Simulation summary

Compound & Symmetry & System & Functional & Net moment [μB per atom] \\
\hline
CuNiO2 & R-3m & - & MS0 & 0.25 \\
URuSb$_2$ & P4/nmm & - & BEEF-vdW & 0.50 \\
CmO$_2$ & Fm$\bar{3}$m & (111)-plane biaxial strain: -0.5% & PBEsol+SOC & 1.86 \\
Fe$_2$PtAl$_3$ & P4/mmm & ε_[100] = -2%, uniaxial & r2SCAN meta-GGA & 0.09 \\